Simulation summary

Ca₈As₅S (I4̄, #82), Sn atom occupying an As lattice site (site 2 of 2), substitution level 1/10; r2SCAN+SOC; electronic DOS in a window of about ±0.4 eV centered on the Fermi energy: 0.120 states/eV per atom
Ag₂PdMg₄ (R3̄m, #166); optB88-vdW; electronic DOS in a window of about ±0.4 eV centered on the Fermi energy: 0.315 states/eV per atom
Ni₅Pt₅Co₂Fe₄ (Amm2, #38), Pd atom occupying a Pt lattice site (next to 2 Co, 4 Fe, 2 Ni and 4 Pt), substitution level 1/10; vdW-DF2; electronic DOS in a window of about ±0.4 eV centered on the Fermi energy: 0.952 states/eV per atom; spin polarization ratio near the Fermi energy: -50.85 %; total magnetic moment per cell: 38.83 Bohr magnetons; largest on-site spin moment: 2.868 Bohr magnetons
SnSc₃CN (P3̄m1, #164), neutral Sc vacancy (next to 6 N), 36-site supercell; HSE12s (remark: doubtful); electronic DOS in a window of about ±0.4 eV centered on the Fermi energy: 0.254 states/eV per atom
Hf₅C₄N (C2/m, #12), Ti atom occupying a Hf lattice site (site 1 of 3), substitution level 1/15; DFT (PBEsol); electronic DOS in a window of about ±0.4 eV centered on the Fermi energy: 0.172 states/eV per atom
InPd₄Mn₃ (I4/mmm, #139); DFT (r2SCAN); electronic DOS in a window of about ±0.4 eV centered on the Fermi energy: 0.339 states/eV per atom; largest on-site spin moment: 4.272 Bohr magnetons
Sc3Pd12Sb (P4/mmm), neutral C interstitial, 32-atom cell; r2SCAN+D3(BJ)-ATM; electronic DOS in a window of about ±0.4 eV centered on the Fermi energy: 0.338 states/eV per atom
Mo₃TaSe₆Te₂ (Cm, #8); rVV10; electronic DOS in a window of about ±0.4 eV centered on the Fermi energy: 0.415 states/eV per atom
NbCs₂Cl₄I₂ (I4/mmm, #139), neutral Nb vacancy, 36-site supercell; DFT (PBEsol); electronic DOS in a window of about ±0.4 eV centered on the Fermi energy: 0.621 states/eV per atom
CuPdSrAsSb (Cmme, #67), Ge atom occupying an As lattice site, substitution level 1/6; BEEF-vdW; electronic DOS in a window of about ±0.4 eV centered on the Fermi energy: 0.409 states/eV per atom
Ba4AsSe2 (Cmcm); r2SCAN+SOC; electronic DOS in a window of about ±0.4 eV centered on the Fermi energy: 0.556 states/eV per atom
Zr2Si (I4/mcm), Zn substituting for Zr, 1 in 16; HSEsol; electronic DOS in a window of about ±0.4 eV centered on the Fermi energy: 0.469 states/eV per atom
SnTiK₂O₆ (P4mm, #99), Pb atom occupying a Sn lattice site, substitution level 1/4; DFT (r2SCAN) (remark: doubtful); electronic DOS in a window of about ±0.4 eV centered on the Fermi energy: 0.370 states/eV per atom; total magnetic moment per cell: 7.999 Bohr magnetons
ordered NiGe₀.₂₅Si₀.₇₅ (Pmn2₁, #31); DFT (r2SCAN); electronic DOS in a window of about ±0.4 eV centered on the Fermi energy: 0.278 states/eV per atom
Ag₂Au₇ (P3̄1m, #162), neutral Ag vacancy, 27-site supercell; r2SCAN+SOC (remark: doubtful); electronic DOS in a window of about ±0.4 eV centered on the Fermi energy: 0.337 states/eV per atom
Pt6Ni5Al (C2/m), Ir substituting for Pt (next to 1 Al, 7 Ni and 4 Pt), 8.33% Ir; DFT (r2SCAN); electronic DOS in a window of about ±0.4 eV centered on the Fermi energy: 0.888 states/eV per atom; spin polarization ratio near the Fermi energy: -52.49 %; total magnetic moment per cell: 12.43 Bohr magnetons; largest on-site spin moment: 0.976 Bohr magnetons
In₇Zn (Fm3̄m, #225); hybrid DFT (HSE06) (remark: doubtful); electronic DOS in a window of about ±0.4 eV centered on the Fermi energy: 0.493 states/eV per atom
Ti2Sn (P63/mmc), Be substituting for Sn, 1 in 12; DFT (r2SCAN) (remark: doubtful: the average over energy may be far from the value at the Fermi level itself, and can even change the other way); electronic DOS in a window of about ±0.4 eV centered on the Fermi energy: 0.842 states/eV per atom
ZnCu₈La₃ (P3m1, #156), neutral La-on-Cu antisite defect (next to 6 Cu and 6 La), 36-site supercell; DFT (r2SCAN); electronic DOS in a window of about ±0.4 eV centered on the Fermi energy: 0.531 states/eV per atom
ZrHf₂N₂ (R3m, #160); optB88-vdW; electronic DOS in a window of about ±0.4 eV centered on the Fermi energy: 0.611 states/eV per atom
Sc₃MgN (P1, #1), S atom occupying a N lattice site (site 2 of 2), substitution level 1/6; OFR2; electronic DOS in a window of about ±0.4 eV centered on the Fermi energy: 0.914 states/eV per atom
Ti (P6/mmm, #191), substitutional La impurity (14-fold site), with 11.1% lanthanum; DFT (PBEsol); electronic DOS in a window of about ±0.4 eV centered on the Fermi energy: 1.373 states/eV per atom
Ir₆MnTi₅ (Immm, #71); DFT (PBEsol); electronic DOS in a window of about ±0.4 eV centered on the Fermi energy: 0.602 states/eV per atom; spin polarization ratio near the Fermi energy: -5.77 %; largest on-site spin moment: 2.114 Bohr magnetons
V₂Ti₂Ta₃C₇ (R3̄m, #166), Ge atom occupying a C lattice site (next to 3 Ta and 3 Ti), with 14.3% germanium; OFR2; electronic DOS in a window of about ±0.4 eV centered on the Fermi energy: 0.434 states/eV per atom